Calculated properties

cubic La4 O19 Rh6 in #197 by DFT-HSE06 → computed VBM–CBM gap 0.2 eV
rhombohedral Ce3 Mg1 Rb3 S8 in #166 by DFT-HSE06 → computed VBM–CBM gap 1.1 eV
monoclinic Mo4 O11 in #9 by DFT-HSE06 → computed VBM–CBM gap 0.5 eV
chalcopyrite CuGaS2, based on the r2SCAN crystal structure by G0W0 from PBE → computed VBM–CBM gap 2.1 eV [observed: band gap 2.4 eV (chalcopyrite, direct)]
hexagonal Ba5 P3 in #193 by r²SCAN+rVV10 → computed VBM–CBM gap 0.6 eV
tetragonal perovskite BaTiO3, based on the r2SCAN crystal structure by evGW0 → computed VBM–CBM gap 3.7 eV [observed: band gap 3.2 eV (tetragonal, approximate)]
tetragonal Cu1 In1 Mg2 S4 in #121 by GW (G0W0 from r²SCAN) → computed VBM–CBM gap 2.6 eV
triclinic P2 Pt1 Si3 in #1 by GW (G0W0 from r²SCAN) → computed VBM–CBM gap 1.0 eV